wurtzite GaN (space group P63mc), Fe on Ga's site next to O on N's site, charge +1, spin 5/2, about Cs symmetry, nucleus: Ga with 4 N at 1.94 to 1.95 Å, 3.2 Å from the atom with the most spin; DFT-HSE06 (remark: the isotropic part lacks core polarization); principal value of A(⁶⁹Ga) closest to zero: 4.10 MHz; ⁶⁹Ga A-tensor eigenvalue of intermediate magnitude: 4.79 MHz; gallium-69 hyperfine parameter along the principal axis of strongest coupling: 8.30 MHz